Calculated properties

Formula, Symmetry, Theory, Average electron effective mass [m_0]
La4Se3SCl4, "Pm, No. 6", r²SCAN, 0.71